Relaxed structures from a DFT study of W substituting for Ru at the coincidence interface of RuAl(110) with N-terminated TiN(111)

They can include metastable forms and reference structures, such as a clean host or a free molecule. Learned potentials proposed many of the starting structures, and made any amorphous part.

A periodic cell (Al78N84Ru77Ti63W), relaxed in r2SCAN with the first 68 atoms held:
303
Lattice="-2.9827 8.4365 0 -17.8964 -4.2182 0 0.0428 -0.6317 20.9972" pbc="T T T"
Ti -6.276 -0.769 17.341
Ti -1.321 0.802 17.264
Ti -15.205 1.019 17.34
Ti -4.257 1.421 17.283
Ti -18.213 1.636 17.342
Ti -11.225 5.445 17.327
Ti -3.301 6.458 17.33
Ti -16.229 -4.036 17.393
Ti -11.24 -2.417 17.398
Ti -17.233 -1.185 17.447
Ti -9.238 -0.168 17.371
Ti -12.188 0.432 17.402
Ti -7.21 2.055 17.411
Ti -16.2 3.789 17.416
Ti -5.223 4.242 17.444
Ti -8.235 4.855 17.353
Ti -6.272 7.06 17.384
Ti -14.247 -1.791 17.511
Ti -10.185 2.658 17.452
Ti -13.209 3.204 17.458
Ti -2.273 3.633 17.485
N -17.883 -4.485 18.329
N -19.894 1.172 18.316
N -3.921 3.05 18.325
N -17.866 3.3 18.32
N -6.909 3.782 18.322
N -18.877 -1.853 18.401
N -2.942 0.342 18.428
N -14.887 2.618 18.404
N -9.933 4.431 18.433
N -4.916 5.973 18.383
N -15.898 -2.361 18.492
N -10.828 -0.698 18.526
N -16.986 0.495 18.493
N -5.899 0.877 18.505
N -8.864 1.602 18.53
N -11.845 2.06 18.506
N -12.892 4.904 18.521
N -12.853 -2.908 18.565
N -7.933 -1.406 18.616
N -13.88 -0.031 18.613
N -7.905 6.545 18.618
Ru -12.301 -0.96 19.931
Ru -15.267 -0.964 19.99
Ru -9.402 -0.799 20.03
Ru -6.415 -0.804 19.986
Al -1.974 1.276 20.005
Ru -18.279 -0.886 20.083
Ru -3.489 -0.833 20.1
Al -13.861 1.266 20.127
Ru -9.4 3.31 20.069
Ru -12.399 3.364 20.076
Al -10.833 5.459 20.068
Al -16.813 -3.007 20.161
Al -10.811 -3.02 20.215
Al -19.839 1.221 20.199
Al -16.813 1.253 20.227
Al -10.934 1.277 20.153
Al -7.927 1.266 20.227
Al -4.974 1.277 20.187
Ru -18.278 3.332 20.22
Ru -3.528 3.348 20.229
Ru -15.349 3.351 20.187
Ru -6.46 3.392 20.171
Al -7.901 5.463 20.235
Al -4.966 5.511 20.235
Ru -3.383 7.598 20.181
Al -13.825 -3.034 20.267
Ru -18.415 -2.346 1.166
Ru -15.413 -2.348 1.214
Ru -12.381 -2.322 1.223
Al -16.876 -0.244 1.243
Al -13.907 -0.248 1.24
Ru -15.364 1.845 1.177
Ru -12.41 1.847 1.157
Ru -9.444 1.848 1.209
Ru -18.372 1.875 1.2
Ru -6.457 1.876 1.223
Ru -3.458 1.908 1.185
Al -13.862 3.984 1.24
Al -10.913 3.98 1.206
Ru -12.384 6.127 1.179
Ru -9.456 6.111 1.157
Ru -6.479 6.106 1.249
Ru -3.483 6.092 1.214
Al -10.927 -0.231 1.259
Al -7.907 -0.226 1.283
Al -4.962 -0.217 1.279
Al -2.031 -0.229 1.265
Al -19.906 3.982 1.306
Al -16.863 3.984 1.312
Al -7.973 3.985 1.281
Al -1.941 3.996 1.273
Al -4.992 3.999 1.355
Al -16.918 -2.335 3.321
Al -13.893 -2.334 3.328
Al -10.896 -2.332 3.328
Ru -18.38 -0.222 3.349
Ru -15.401 -0.227 3.33
Ru -12.409 -0.223 3.336
Al -19.864 1.893 3.325
Al -16.882 1.888 3.318
Al -13.9 1.881 3.31
Al -10.925 1.886 3.325
Al -7.93 1.891 3.349
Al -1.996 1.891 3.334
Ru -15.374 3.994 3.341
Ru -12.403 3.99 3.312
Ru -9.442 3.999 3.337
Al -10.924 6.108 3.311
Al -7.953 6.108 3.348
Ru -9.425 -0.22 3.354
Ru -6.441 -0.214 3.365
Ru -3.48 -0.211 3.371
Ru -0.51 -0.216 3.359
Al -4.95 1.898 3.355
Ru -18.378 4.004 3.36
Ru -6.465 3.996 3.394
Ru -3.463 3.998 3.383
Al -4.979 6.106 3.361
Ru -18.406 -2.314 5.442
Ru -15.387 -2.319 5.413
Ru -12.394 -2.322 5.433
Ru -9.43 -2.323 5.436
Al -13.906 -0.212 5.443
Al -10.916 -0.202 5.448
Ru -18.372 1.906 5.448
Ru -15.4 1.901 5.431
Ru -12.426 1.901 5.414
Ru -9.411 1.913 5.431
Al -19.869 4.022 5.448
Ru -9.464 6.123 5.424
Ru -3.443 6.123 5.431
Al -16.893 -0.21 5.46
Al -7.926 -0.193 5.47
Al -4.957 -0.202 5.51
Al -2.008 -0.204 5.48
Ru -6.436 1.921 5.508
Ru -3.488 1.901 5.51
Al -16.859 4.013 5.46
Al -13.898 4.006 5.456
Al -10.942 4.003 5.452
Al -7.938 4.023 5.486
Al -4.965 4.024 5.514
Al -1.983 4.011 5.487
Ru -6.457 6.123 5.499
Al -10.906 1.896 7.445
Al -16.883 -2.289 7.456
Al -13.875 -2.303 7.49
Al -10.882 -2.314 7.535
Al -19.861 1.931 7.546
Al -16.902 1.925 7.542
Al -13.938 1.902 7.509
Al -10.943 6.118 7.524
Al -8.1 6.14 7.461
Al -4.813 6.155 7.471
Ru -18.403 -0.163 7.601
Ru -15.398 -0.19 7.575
Ru -12.408 -0.202 7.565
Ru -9.413 -0.208 7.555
Ru -0.486 -0.18 7.563
Al -7.919 1.938 7.555
Al -4.969 1.928 7.621
Al -2.015 1.912 7.557
Ru -18.354 4.032 7.565
Ru -15.371 4.022 7.617
Ru -12.436 3.993 7.596
Ru -9.437 4.014 7.585
Ru -6.449 -0.182 7.658
Ru -3.479 4.041 7.673
Ru -3.482 -0.348 7.81
Ru -6.45 4.225 7.848
Al -10.902 -0.266 9.546
Al -19.874 4.105 9.527
Ru -15.455 -2.282 9.577
Ru -12.453 -2.345 9.62
Ru -18.35 -2.249 9.598
Al -16.894 -0.162 9.562
Al -13.891 -0.192 9.584
Al -7.97 -0.195 9.583
Al -1.854 -0.058 9.645
Ru -12.324 1.892 9.562
Al -16.917 4.05 9.643
Al -10.92 3.973 9.592
Al -1.956 4.002 9.642
Ru -9.384 -2.344 9.714
Ru -9.429 1.834 9.655
Ru -15.409 1.944 9.683
Ru -3.417 1.859 9.724
Ru -6.455 2.006 9.741
Al -8.096 3.924 9.685
W -6.473 6.118 9.675
Al -5.125 -0.116 9.759
Ru -18.457 2.016 9.773
Al -13.86 3.986 9.768
Al -4.805 3.962 9.774
Ru -9.48 6.049 9.807
Ru -3.442 6.26 9.856
N -5.084 5.684 11.064
N -7.858 6.588 11.103
N -7.938 -1.33 11.181
N -0.033 -0.347 11.212
N -19.837 1.01 11.183
N -2.942 0.28 11.263
N -3.97 3.108 11.333
N -17.836 3.345 11.308
N -7.013 3.597 11.289
N -9.924 4.327 11.252
N -18.847 -1.665 11.413
N -10.931 -0.788 11.388
N -16.77 0.464 11.35
N -5.927 0.769 11.363
N -14.865 2.826 11.406
N -12.9 4.858 11.361
N -12.872 -2.984 11.46
N -15.873 -2.333 11.479
N -13.85 -0.188 11.473
N -8.929 1.391 11.48
N -11.922 2.141 11.472
Ti -10.626 0.946 12.35
Ti -13.572 1.565 12.314
Ti -19.498 2.757 12.272
Ti -14.522 -3.427 12.41
Ti -17.523 -2.819 12.387
Ti -9.576 -1.866 12.422
Ti -2.618 1.993 12.361
Ti -16.511 2.164 12.352
Ti -5.664 2.526 12.358
Ti -8.641 3.124 12.413
Ti -3.644 4.756 12.411
Ti -6.617 5.341 12.446
Ti -4.605 7.621 12.407
Ti -12.544 -1.264 12.458
Ti -15.521 -0.659 12.451
Ti -4.586 -0.241 12.477
Ti -18.513 -0.049 12.46
Ti -7.615 0.331 12.468
Ti -11.593 3.77 12.507
Ti -14.525 4.391 12.54
Ti -9.581 5.966 12.461
N -1.313 0.806 13.636
N -18.196 1.652 13.633
N -2.296 3.647 13.649
N -5.28 4.219 13.635
N -3.29 6.441 13.594
N -6.275 7.018 13.625
N -16.221 -4.03 13.671
N -11.218 -2.384 13.745
N -14.207 -1.813 13.746
N -17.197 -1.194 13.696
N -6.268 -0.807 13.675
N -9.254 -0.2 13.721
N -12.223 0.416 13.738
N -15.198 1.035 13.702
N -4.289 1.429 13.655
N -7.264 2.012 13.686
N -10.244 2.616 13.714
N -13.209 3.22 13.741
N -16.203 3.829 13.736
N -8.255 4.821 13.657
N -11.222 5.453 13.686
Ti -17.859 -4.565 14.814
Ti -2.971 0.243 14.837
Ti -15.882 -2.313 14.935
Ti -18.88 -1.725 14.869
Ti -7.903 -1.332 14.911
Ti -10.863 -0.73 14.928
Ti -13.87 -0.139 14.936
Ti -16.865 0.481 14.9
Ti -5.953 0.864 14.89
Ti -19.871 1.108 14.855
Ti -8.916 1.487 14.935
Ti -11.898 2.091 14.934
Ti -14.86 2.693 14.929
Ti -3.946 3.095 14.862
Ti -17.854 3.284 14.866
Ti -6.926 3.704 14.872
Ti -9.892 4.325 14.899
Ti -4.982 5.924 14.857
Ti -7.929 6.525 14.877
Ti -12.888 -2.911 14.98
Ti -12.867 4.937 14.951
N -1.642 -0.859 16.047
N -14.532 -3.44 16.128
N -17.536 -2.857 16.06
N -4.616 -0.265 16.105
N -18.538 -0.069 16.097
N -7.593 0.366 16.149
N -13.546 1.541 16.149
N -2.632 1.97 16.053
N -16.54 2.159 16.105
N -5.608 2.574 16.083
N -19.528 2.786 16.053
N -8.583 3.181 16.118
N -11.555 3.76 16.139
N -3.621 4.772 16.055
N -6.593 5.392 16.08
N -9.563 5.997 16.109
N -9.567 -1.834 16.155
N -12.555 -1.252 16.19
N -15.545 -0.68 16.167
N -10.567 0.971 16.161
N -14.525 4.358 16.156

A periodic cell (Al78N84Ru77Ti63W), relaxed in r2SCAN with the first 68 atoms held:
303
Lattice="-2.9827 8.4365 0 -17.8964 -4.2182 0 0.0428 -0.6317 20.9972" pbc="T T T"
Ti -6.276 -0.769 17.341
Ti -1.321 0.802 17.264
Ti -15.205 1.019 17.34
Ti -4.257 1.421 17.283
Ti -18.213 1.636 17.342
Ti -11.225 5.445 17.327
Ti -3.301 6.458 17.33
Ti -16.229 -4.036 17.393
Ti -11.24 -2.417 17.398
Ti -17.233 -1.185 17.447
Ti -9.238 -0.168 17.371
Ti -12.188 0.432 17.402
Ti -7.21 2.055 17.411
Ti -16.2 3.789 17.416
Ti -5.223 4.242 17.444
Ti -8.235 4.855 17.353
Ti -6.272 7.06 17.384
Ti -14.247 -1.791 17.511
Ti -10.185 2.658 17.452
Ti -13.209 3.204 17.458
Ti -2.273 3.633 17.485
N -17.883 -4.485 18.329
N -19.894 1.172 18.316
N -3.921 3.05 18.325
N -17.866 3.3 18.32
N -6.909 3.782 18.322
N -18.877 -1.853 18.401
N -2.942 0.342 18.428
N -14.887 2.618 18.404
N -9.933 4.431 18.433
N -4.916 5.973 18.383
N -15.898 -2.361 18.492
N -10.828 -0.698 18.526
N -16.986 0.495 18.493
N -5.899 0.877 18.505
N -8.864 1.602 18.53
N -11.845 2.06 18.506
N -12.892 4.904 18.521
N -12.853 -2.908 18.565
N -7.933 -1.406 18.616
N -13.88 -0.031 18.613
N -7.905 6.545 18.618
Ru -12.301 -0.96 19.931
Ru -15.267 -0.964 19.99
Ru -9.402 -0.799 20.03
Ru -6.415 -0.804 19.986
Al -1.974 1.276 20.005
Ru -18.279 -0.886 20.083
Ru -3.489 -0.833 20.1
Al -13.861 1.266 20.127
Ru -9.4 3.31 20.069
Ru -12.399 3.364 20.076
Al -10.833 5.459 20.068
Al -16.813 -3.007 20.161
Al -10.811 -3.02 20.215
Al -19.839 1.221 20.199
Al -16.813 1.253 20.227
Al -10.934 1.277 20.153
Al -7.927 1.266 20.227
Al -4.974 1.277 20.187
Ru -18.278 3.332 20.22
Ru -3.528 3.348 20.229
Ru -15.349 3.351 20.187
Ru -6.46 3.392 20.171
Al -7.901 5.463 20.235
Al -4.966 5.511 20.235
Ru -3.383 7.598 20.181
Al -13.825 -3.034 20.267
Ru -18.408 -2.353 1.169
Ru -15.409 -2.357 1.218
Ru -12.38 -2.333 1.227
Al -16.873 -0.251 1.247
Al -13.906 -0.257 1.242
Ru -15.362 1.837 1.179
Ru -12.409 1.837 1.155
Ru -9.444 1.839 1.207
Ru -18.37 1.868 1.208
Ru -6.455 1.869 1.218
Ru -3.452 1.898 1.182
Al -13.861 3.975 1.242
Al -10.915 3.97 1.204
Ru -12.381 6.116 1.183
Ru -9.457 6.101 1.154
Ru -6.474 6.099 1.25
Ru -3.476 6.085 1.214
Al -10.925 -0.242 1.26
Al -7.908 -0.235 1.273
Al -4.959 -0.225 1.274
Al -2.022 -0.235 1.262
Al -19.899 3.973 1.31
Al -16.863 3.975 1.319
Al -7.972 3.977 1.275
Al -4.985 3.99 1.349
Al -1.932 3.988 1.269
Al -13.893 -2.352 3.339
Al -10.89 -2.351 3.331
Al -16.908 -2.349 3.33
Ru -15.394 -0.243 3.336
Ru -12.405 -0.242 3.337
Ru -6.441 -0.235 3.348
Al -19.869 1.877 3.349
Al -16.877 1.872 3.325
Al -13.893 1.865 3.314
Al -10.925 1.865 3.322
Al -7.927 1.871 3.339
Al -4.941 1.88 3.337
Al -1.98 1.876 3.331
Ru -15.368 3.977 3.346
Ru -12.397 3.973 3.315
Ru -9.44 3.977 3.329
Al -10.909 6.087 3.324
Al -7.961 6.09 3.332
Ru -18.375 -0.237 3.353
Ru -9.417 -0.241 3.353
Ru -3.466 -0.229 3.361
Ru -18.377 3.983 3.373
Ru -6.459 3.98 3.378
Ru -3.45 3.982 3.376
Al -4.951 6.09 3.355
Ru -3.481 8.205 3.365
Ru -15.385 -2.354 5.433
Ru -9.415 -2.35 5.439
Ru -12.382 -2.35 5.439
Al -13.894 -0.243 5.445
Al -10.909 -0.233 5.447
Ru -15.387 1.875 5.437
Ru -12.414 1.876 5.421
Ru -9.408 1.879 5.42
Ru -9.43 6.091 5.446
Ru -6.451 6.1 5.444
Ru -18.393 -2.341 5.456
Al -16.883 -0.238 5.465
Al -7.907 -0.231 5.463
Al -4.967 -0.23 5.465
Al -1.98 -0.229 5.483
Ru -18.366 1.879 5.462
Ru -6.427 1.882 5.467
Ru -3.473 1.888 5.477
Al -19.875 3.988 5.475
Al -16.847 3.985 5.467
Al -13.885 3.98 5.465
Al -10.927 3.978 5.455
Al -7.938 3.988 5.46
Al -4.94 3.996 5.483
Al -1.977 3.991 5.49
Ru -3.458 6.098 5.484
Al -10.884 1.866 7.45
Al -16.879 -2.342 7.485
Al -13.856 -2.338 7.499
Al -10.864 -2.346 7.538
Ru -9.395 -0.244 7.546
Al -16.879 1.875 7.546
Al -13.927 1.872 7.517
Al -7.9 1.88 7.522
Al -2.017 1.884 7.549
Al -10.91 6.082 7.525
Al -7.962 6.09 7.526
Al -4.965 6.107 7.545
Ru -18.393 -0.215 7.608
Ru -15.378 -0.228 7.573
Ru -12.388 -0.229 7.574
Ru -6.42 -0.245 7.641
Ru -3.506 -0.249 7.591
Al -19.823 1.887 7.57
Al -4.961 1.894 7.59
Ru -18.332 3.98 7.58
Ru -15.354 3.991 7.628
Ru -12.414 3.961 7.609
Ru -9.416 3.988 7.58
Ru -6.43 4.013 7.593
Ru -0.49 -0.276 7.652
Ru -3.467 4.055 7.705
Al -16.887 -0.271 9.537
Al -19.788 4.115 9.536
Ru -12.43 -2.361 9.631
Ru -18.38 -2.341 9.597
Ru -15.418 -2.303 9.599
Al -10.863 -0.278 9.553
Al -13.871 -0.201 9.587
Al -7.939 -0.246 9.562
Al -2.105 -0.134 9.552
Ru -9.374 1.829 9.626
Ru -12.306 1.877 9.563
Al -10.861 3.943 9.604
Al -7.906 3.958 9.574
Ru -9.36 -2.382 9.699
Al -5.016 -0.239 9.724
Ru -15.405 1.905 9.692
Ru -6.441 1.901 9.726
Ru -3.459 1.866 9.723
Al -4.947 3.924 9.677
Al -1.95 3.923 9.661
Al -16.892 4.024 9.655
Al -13.849 3.955 9.776
Ru -9.422 6.022 9.809
Ru -6.423 6.043 9.754
Ru -18.361 1.906 9.864
W -3.449 6.276 10.008
N -1.989 5.237 11.15
N -7.94 -1.338 11.175
N -7.913 6.609 11.193
N -2.962 8.092 11.195
N -2.967 0.308 11.275
N -16.821 0.536 11.256
N -3.998 3.131 11.315
N -17.848 3.365 11.321
N -6.983 3.583 11.269
N -9.943 4.329 11.289
N -4.984 5.82 11.254
N -18.855 -1.647 11.394
N -10.941 -0.772 11.399
N -5.919 0.768 11.364
N -14.872 2.846 11.402
N -12.903 4.866 11.364
N -12.885 -2.967 11.467
N -15.882 -2.316 11.493
N -13.863 -0.183 11.476
N -8.937 1.419 11.474
N -11.928 2.156 11.473
Ti -10.626 0.963 12.343
Ti -13.581 1.578 12.304
Ti -2.63 1.989 12.347
Ti -16.518 2.183 12.348
Ti -5.663 2.533 12.35
Ti -19.508 2.755 12.296
Ti -4.625 7.602 12.328
Ti -14.531 -3.404 12.418
Ti -17.551 -2.863 12.355
Ti -9.576 -1.854 12.413
Ti -15.547 -0.642 12.438
Ti -18.551 -0.023 12.449
Ti -7.615 0.345 12.445
Ti -8.631 3.149 12.383
Ti -6.577 5.388 12.396
Ti -12.551 -1.246 12.466
Ti -4.632 -0.251 12.477
Ti -11.589 3.785 12.51
Ti -14.525 4.409 12.528
Ti -3.66 4.706 12.487
Ti -9.563 5.968 12.458
N -1.32 0.823 13.636
N -18.189 1.658 13.641
N -5.288 4.22 13.649
N -3.293 6.449 13.608
N -6.28 7.03 13.642
N -16.227 -4.017 13.679
N -11.224 -2.375 13.746
N -14.223 -1.796 13.739
N -17.211 -1.179 13.682
N -6.282 -0.799 13.686
N -9.256 -0.191 13.714
N -12.228 0.428 13.736
N -15.213 1.05 13.688
N -4.292 1.432 13.664
N -7.266 2.017 13.683
N -10.241 2.625 13.713
N -13.216 3.228 13.741
N -2.297 3.645 13.656
N -16.206 3.842 13.737
N -8.254 4.833 13.65
N -11.231 5.462 13.691
Ti -17.87 -4.549 14.82
Ti -2.962 0.252 14.83
Ti -15.888 -2.3 14.935
Ti -18.882 -1.696 14.86
Ti -7.905 -1.327 14.907
Ti -10.865 -0.724 14.926
Ti -13.886 -0.129 14.931
Ti -16.862 0.502 14.899
Ti -5.952 0.872 14.893
Ti -19.854 1.104 14.879
Ti -8.919 1.496 14.926
Ti -11.904 2.093 14.934
Ti -14.867 2.7 14.928
Ti -3.941 3.096 14.874
Ti -17.869 3.292 14.865
Ti -6.928 3.712 14.863
Ti -9.91 4.323 14.914
Ti -4.981 5.929 14.869
Ti -7.953 6.521 14.895
Ti -12.895 -2.903 14.98
Ti -12.881 4.944 14.953
N -1.643 -0.854 16.046
N -14.538 -3.432 16.125
N -17.538 -2.854 16.057
N -4.615 -0.262 16.1
N -18.538 -0.064 16.102
N -7.594 0.369 16.146
N -13.55 1.548 16.147
N -2.627 1.967 16.053
N -16.544 2.165 16.106
N -5.609 2.576 16.084
N -19.533 2.793 16.054
N -8.585 3.184 16.113
N -11.561 3.761 16.14
N -3.621 4.774 16.063
N -6.595 5.394 16.08
N -9.568 5.998 16.112
N -9.57 -1.83 16.155
N -12.558 -1.247 16.188
N -15.551 -0.673 16.165
N -10.568 0.976 16.159
N -14.533 4.364 16.155

A periodic cell (Al78N84Ru77Ti63W), relaxed in r2SCAN with the first 68 atoms held:
303
Lattice="-2.9827 8.4365 0 -17.8964 -4.2182 0 0.0428 -0.6317 20.9972" pbc="T T T"
Ti -6.276 -0.769 17.341
Ti -1.321 0.802 17.264
Ti -15.205 1.019 17.34
Ti -4.257 1.421 17.283
Ti -18.213 1.636 17.342
Ti -11.225 5.445 17.327
Ti -3.301 6.458 17.33
Ti -16.229 -4.036 17.393
Ti -11.24 -2.417 17.398
Ti -17.233 -1.185 17.447
Ti -9.238 -0.168 17.371
Ti -12.188 0.432 17.402
Ti -7.21 2.055 17.411
Ti -16.2 3.789 17.416
Ti -5.223 4.242 17.444
Ti -8.235 4.855 17.353
Ti -6.272 7.06 17.384
Ti -14.247 -1.791 17.511
Ti -10.185 2.658 17.452
Ti -13.209 3.204 17.458
Ti -2.273 3.633 17.485
N -17.883 -4.485 18.329
N -19.894 1.172 18.316
N -3.921 3.05 18.325
N -17.866 3.3 18.32
N -6.909 3.782 18.322
N -18.877 -1.853 18.401
N -2.942 0.342 18.428
N -14.887 2.618 18.404
N -9.933 4.431 18.433
N -4.916 5.973 18.383
N -15.898 -2.361 18.492
N -10.828 -0.698 18.526
N -16.986 0.495 18.493
N -5.899 0.877 18.505
N -8.864 1.602 18.53
N -11.845 2.06 18.506
N -12.892 4.904 18.521
N -12.853 -2.908 18.565
N -7.933 -1.406 18.616
N -13.88 -0.031 18.613
N -7.905 6.545 18.618
Ru -12.301 -0.96 19.931
Ru -15.267 -0.964 19.99
Ru -9.402 -0.799 20.03
Ru -6.415 -0.804 19.986
Al -1.974 1.276 20.005
Ru -18.279 -0.886 20.083
Ru -3.489 -0.833 20.1
Al -13.861 1.266 20.127
Ru -9.4 3.31 20.069
Ru -12.399 3.364 20.076
Al -10.833 5.459 20.068
Al -16.813 -3.007 20.161
Al -10.811 -3.02 20.215
Al -19.839 1.221 20.199
Al -16.813 1.253 20.227
Al -10.934 1.277 20.153
Al -7.927 1.266 20.227
Al -4.974 1.277 20.187
Ru -18.278 3.332 20.22
Ru -3.528 3.348 20.229
Ru -15.349 3.351 20.187
Ru -6.46 3.392 20.171
Al -7.901 5.463 20.235
Al -4.966 5.511 20.235
Ru -3.383 7.598 20.181
Al -13.825 -3.034 20.267
Ru -18.406 -2.367 1.171
Ru -15.407 -2.371 1.221
Ru -12.38 -2.345 1.229
Al -16.871 -0.264 1.248
Al -13.907 -0.269 1.246
Ru -15.363 1.823 1.182
Ru -12.409 1.824 1.155
Ru -9.443 1.826 1.206
Ru -18.367 1.856 1.208
Ru -6.453 1.857 1.218
Ru -3.45 1.885 1.182
Al -13.863 3.962 1.246
Al -10.915 3.958 1.204
Ru -12.381 6.104 1.183
Ru -9.457 6.089 1.154
Ru -6.473 6.085 1.246
Ru -3.473 6.073 1.215
Al -10.926 -0.253 1.26
Al -7.906 -0.247 1.275
Al -4.959 -0.238 1.272
Al -2.02 -0.249 1.262
Al -19.895 3.959 1.311
Al -16.859 3.962 1.32
Al -7.972 3.964 1.275
Al -4.981 3.976 1.348
Al -1.927 3.974 1.268
Al -16.902 -2.378 3.334
Al -13.894 -2.377 3.346
Al -10.89 -2.375 3.333
Ru -15.394 -0.27 3.341
Ru -12.403 -0.265 3.34
Al -19.854 1.849 3.347
Al -16.876 1.844 3.332
Al -13.892 1.84 3.314
Al -10.925 1.842 3.322
Al -7.925 1.847 3.337
Al -1.976 1.847 3.334
Al -4.932 1.854 3.341
Ru -12.395 3.95 3.316
Ru -9.44 3.954 3.328
Al -10.907 6.066 3.324
Al -7.959 6.064 3.33
Al -4.951 6.062 3.345
Ru -18.368 -0.268 3.359
Ru -9.417 -0.263 3.354
Ru -6.435 -0.258 3.35
Ru -3.465 -0.257 3.359
Ru -18.37 3.956 3.376
Ru -15.37 3.952 3.355
Ru -6.455 3.953 3.376
Ru -3.442 3.952 3.374
Ru -3.476 8.175 3.364
Ru -15.387 -2.399 5.449
Ru -12.379 -2.389 5.44
Ru -9.41 -2.383 5.438
Al -10.909 -0.268 5.449
Ru -15.381 1.834 5.442
Ru -12.412 1.841 5.423
Ru -9.404 1.846 5.416
Ru -9.424 6.057 5.444
Ru -6.445 6.058 5.44
Ru -18.382 -2.387 5.461
Al -16.882 -0.284 5.482
Al -13.89 -0.284 5.451
Al -7.902 -0.265 5.462
Al -4.951 -0.269 5.475
Al -1.986 -0.275 5.472
Ru -18.361 1.826 5.482
Ru -6.421 1.844 5.463
Ru -3.459 1.841 5.486
Al -19.857 3.936 5.474
Al -16.855 3.94 5.485
Al -13.877 3.944 5.467
Al -10.925 3.944 5.456
Al -4.932 3.948 5.476
Al -1.96 3.94 5.493
Al -7.936 3.951 5.457
Ru -3.452 6.048 5.454
Al -10.878 1.827 7.445
Al -16.9 -2.412 7.51
Al -13.846 -2.394 7.5
Al -10.859 -2.385 7.535
Ru -9.388 -0.28 7.542
Al -16.848 1.818 7.543
Al -13.929 1.821 7.529
Al -7.891 1.838 7.514
Al -10.903 6.041 7.524
Al -7.957 6.047 7.52
Al -4.936 6.039 7.531
Ru -15.372 -0.295 7.58
Ru -12.384 -0.266 7.583
Ru -6.409 -0.288 7.638
Ru -3.482 -0.315 7.622
Ru -0.494 -0.323 7.574
Al -19.86 1.819 7.559
Al -4.949 1.835 7.588
Al -1.989 1.81 7.569
Ru -15.34 3.943 7.622
Ru -12.408 3.917 7.616
Ru -9.411 3.947 7.576
Ru -6.419 3.973 7.59
Ru -3.445 3.951 7.648
Ru -18.395 -0.254 7.677
Ru -18.342 3.888 7.653
Al -16.856 -0.407 9.541
Al -19.898 3.976 9.54
Ru -18.36 -2.477 9.648
Ru -15.415 -2.398 9.599
Ru -12.415 -2.389 9.636
Al -13.876 -0.273 9.591
Al -10.85 -0.316 9.556
Al -7.926 -0.281 9.552
Al -2.031 -0.274 9.599
Ru -12.294 1.84 9.561
Ru -9.362 1.79 9.616
Al -10.85 3.905 9.613
Al -7.904 3.908 9.562
Al -4.886 3.888 9.637
Al -16.83 4.013 9.634
Ru -9.357 -2.419 9.687
Al -5.001 -0.295 9.724
Ru -15.434 1.841 9.725
Ru -3.441 1.779 9.725
Ru -6.429 1.862 9.717
Al -1.974 3.792 9.712
Al -13.847 3.913 9.787
Ru -9.416 5.985 9.807
Ru -6.415 5.961 9.765
Ru -3.48 6.104 9.849
W -18.323 1.806 10.001
N -1.967 5.246 11.137
N -7.939 -1.345 11.177
N -0.044 -0.242 11.21
N -16.872 0.565 11.185
N -7.902 6.615 11.171
N -2.96 0.294 11.284
N -4.002 3.133 11.291
N -17.862 3.401 11.265
N -6.974 3.607 11.262
N -9.944 4.329 11.296
N -5.001 5.922 11.276
N -18.879 -1.59 11.377
N -10.947 -0.767 11.41
N -5.917 0.776 11.372
N -14.867 2.849 11.39
N -12.9 4.866 11.367
N -12.891 -2.958 11.477
N -15.896 -2.287 11.481
N -13.87 -0.166 11.474
N -8.942 1.428 11.478
N -11.93 2.163 11.467
Ti -10.63 0.967 12.345
Ti -13.58 1.59 12.319
Ti -2.653 2.002 12.343
Ti -16.545 2.211 12.328
Ti -5.657 2.55 12.345
Ti -19.562 2.816 12.305
Ti -14.559 -3.444 12.398
Ti -17.564 -2.769 12.386
Ti -9.577 -1.85 12.406
Ti -15.561 -0.603 12.424
Ti -7.613 0.352 12.436
Ti -8.632 3.153 12.384
Ti -3.613 4.803 12.373
Ti -6.595 5.369 12.427
Ti -4.63 7.633 12.416
Ti -12.566 -1.243 12.464
Ti -4.624 -0.238 12.467
Ti -18.551 -0.048 12.52
Ti -11.588 3.789 12.514
Ti -14.531 4.42 12.521
Ti -9.57 5.975 12.456
N -1.323 0.858 13.646
N -18.206 1.686 13.628
N -2.313 3.668 13.649
N -5.277 4.238 13.632
N -8.255 4.836 13.65
N -3.304 6.466 13.617
N -6.282 7.037 13.643
N -16.238 -3.986 13.676
N -11.227 -2.371 13.746
N -14.234 -1.777 13.736
N -17.211 -1.15 13.688
N -6.283 -0.794 13.684
N -9.255 -0.188 13.713
N -12.232 0.435 13.736
N -15.219 1.06 13.689
N -4.291 1.443 13.658
N -7.264 2.024 13.679
N -10.242 2.628 13.714
N -13.219 3.235 13.741
N -16.21 3.855 13.737
N -11.232 5.468 13.691
Ti -17.861 -4.538 14.809
Ti -2.975 0.266 14.846
Ti -15.899 -2.273 14.917
Ti -18.888 -1.702 14.875
Ti -7.909 -1.323 14.906
Ti -10.87 -0.72 14.926
Ti -13.874 -0.113 14.938
Ti -16.873 0.509 14.9
Ti -5.951 0.881 14.887
Ti -19.872 1.131 14.865
Ti -8.917 1.498 14.924
Ti -11.907 2.097 14.941
Ti -14.877 2.704 14.918
Ti -3.945 3.117 14.856
Ti -17.863 3.304 14.872
Ti -6.943 3.708 14.875
Ti -9.899 4.331 14.906
Ti -4.983 5.932 14.863
Ti -7.934 6.531 14.884
Ti -12.9 -2.892 14.98
Ti -12.88 4.945 14.95
N -1.645 -0.848 16.046
N -14.541 -3.425 16.123
N -17.54 -2.845 16.062
N -4.62 -0.257 16.105
N -18.541 -0.051 16.103
N -7.594 0.371 16.145
N -13.553 1.553 16.148
N -2.637 1.982 16.056
N -16.546 2.175 16.106
N -5.608 2.582 16.079
N -19.533 2.801 16.054
N -8.584 3.184 16.116
N -11.56 3.767 16.139
N -3.623 4.78 16.059
N -6.592 5.397 16.078
N -9.567 6.002 16.11
N -9.57 -1.828 16.153
N -12.562 -1.244 16.186
N -15.553 -0.667 16.163
N -10.567 0.979 16.159
N -14.535 4.368 16.151
